DFT-r2SCAN gives InN [P6₃mc] (B4 structure, tensile axis ∥ [21̄1̄0], uniaxial stress state) a min. In-N distance at max. stress (neighbors defined at zero strain) of 2.18 Å and a maximum In–N bond length at peak stress (bonds as defined in the unstrained crystal) of 2.27 Å.